DFT results

| Formula | Space group | Functional | Calculated band gap Eg [eV] |
|---|---|---|---|
| NiAl3Si2O10 | Pca21 | HSE06 hybrid DFT | 2.39 |